DFT results

trigonal GaGeAs [#156] by r2SCAN+rVV10 => mean atomic volume 22.6 Å3/atom
orthorhombic Li₂Si₂O₅(100) surface [#39] by r2SCAN => surface energy 0.42 J/m2
rhombohedral Ni₅Co₅TiZr₄Sc₅As₁₀ [#160] by r2SCAN => formation energy from the elements -0.97 eV/atom
tetragonal HoNaF₄ [#125] by r2SCAN0 (remark: without LO-TO splitting) => top zone-centre optical mode 488 cm⁻¹
rhombohedral BiSb₃Te₆ [#166], temperature: 600, bands: hse06, doping: 19 by r2SCAN's bands fitted to HSE06's (with spin-orbit coupling) => HSE06+SOC band gap of the bands used (negative for band overlap) 0.17 eV
hexagonal Re₂WN [#187] by r2SCAN => mean atomic volume 12.5 Å3/atom
MgZn4O5 [I4/m] by r2SCAN => net magnetic moment μ 0.00 μB per atom
trigonal Ag₄Li₂Te₂Se [#164] by r2SCAN+D4 => mass density 6.27 g/cm^3
InAl3O6 [Pna21] by r2SCAN, averaged at 300 K, over all directions => average hole effective mass 7.61 m_0
L12 Mn₃Sb by r2SCAN => formation energy from the elements -0.08 eV/atom
tetragonal AlTc₃Mo₂W(107) surface [#123] by r2SCAN => work function Φ 4.74 eV
hexagonal GeTe [#186] by HSE06 with spin-orbit coupling => difference between the direct and fundamental band gaps (HSE06+SOC) 0.62 eV, HSE06 band gap reduction due to spin-orbit coupling 0.18 eV